Computed values

Q: What does RPBE on rescaled r²SCAN geometries give for a freestanding 0.75 nm (101) film of Al$_2$Cu (I4/mcm, No. 140) (12 atomic planes, both surfaces ending in Al 0.34 Å above the adjacent Cu plane as cut, ordered N overlayer adsorbed on the upper surface at a coverage of 4.3 atoms nm⁻²) (remark: partly reconstructed from the ideal cut)?
A: The DOS at E$_F$ per conductor atom is 0.261 states/(eV atom).

Task: estimate the PBEsol on rescaled r²SCAN geometries result for a freestanding 2.3-nm-diameter nanowire oriented along the [110] direction of Au (Fm-3m, No. 225) (69 atoms per period).
Answer: electronic density of states at the Fermi energy, N(E$_F$) 0.339 states/(eV atom)

Task: estimate the DFT-PBEsol result for amorphous Ru54Al36O10 (melt-quenched) (remark: its elements have begun to separate, so it may depend on the cell's size; a learned potential made the glass).
Answer: D(E$_F$) 0.68 states/(eV atom)

Task: estimate the DFT-r2SCAN result for a freestanding 0.76 nm (111) film of CoSi (P2$_1$3, No. 198) (Cl-covered top face (3 atoms per nm², ordered), Co termination cut 0.71 Å above the next Si layer, opposite face unlike it, 12 atomic planes) (remark: magnetic here, unlike the bulk, perhaps spuriously; functionals differ widely on its moments).
Answer: DOS at E$_F$ per conductor atom 0.210 states/(eV atom)

Task: estimate the LDA on PBEsol geometries result for amorphous W$_{45}$Si$_{30}$N$_{25}$ (a-W$_{45}$Si$_{30}$N$_{25}$) (melt-and-quench method) (remark: its elements have begun to separate, so it may depend on the cell's size; a learned potential made the glass).
Answer: D(E$_F$) 0.41 states/(eV atom)

Task: estimate the DFT-r2SCAN result for a free-standing 0.99 nm diameter [010] nanowire of PdSi (Pnma) (18 atoms per repeat, as Pd9Si9).
Answer: electronic density of states at the Fermi energy, N(E$_F$) 0.313 states/(eV atom)

Q: What does PBEsol on rescaled r²SCAN geometries give for a freestanding 2.9 nm (100) film of TaC (Fm-3m, No. 225) (13-layer slab)?
A: The electronic density of states at the Fermi energy, N(E$_F$) is 0.299 states/(eV atom).

Task: estimate the LDA on PBEsol geometries result for randomly distributed substitutional Sn on Si sites in TiSi$_2$ (Fddd, No. 70) (c = 2.9/100 per lattice site, or 4% relative to Si sites only).
Answer: electronic density of states at the Fermi energy, N(E$_F$) 0.39 states/(eV atom)